| crystal | symmetry | case | functional | remark | anisotropic component (A∥ − A_iso)/2 of the ⁹¹Zr hyperfine tensor [MHz] |
|---|---|---|---|---|---|
| monoclinic zirconium oxide | P21/c, #14 | (F_{O}–F_{O}) defect complex, charge +1, spin 1/2, on the O site with 3 Zr at a mean 2.09 Å and the O site with 3 Zr at a mean 2.09 Å, about C1 symmetry, nucleus: Zr with 5 O at 2.11 to 2.20 Å and 2 F at 2.21 Å, with the most spin | PBEsol on HSE06 geometries | hardly checked against measurements for such a metal; the orbital term is left out, and may be large; the isotropic part lacks core polarization | -11.1 |